crystal  symmetry  case  functional  result
Br1 H2 I3 Tl2  Fmm2, orthorhombic  +1% biaxial strain in the (001) plane  PBEsol  strain energy per atom 0.552 meV/atom; average in-plane stress (tensile positive) 0.284 GPa
Cd3 Hg2 Se5  R3m, rhombohedral  -1% biaxial strain in the (10-10) plane  r²SCAN  strain energy per atom 1.208 meV/atom; average in-plane stress (tensile positive) -0.666 GPa
Al2 As3 In2 P1  R3m, rhombohedral  +2.25% shear strain between [1-100] and [11-20]  PBEsol  strain energy per atom 1.449 meV/atom; τ_shear 0.834 GPa
Al5 As1 Sb4  R3m, rhombohedral  -1.6% biaxial strain in the (0001) plane  PBEsol  strain energy per atom 5.585 meV/atom; average in-plane stress (tensile positive) -2.005 GPa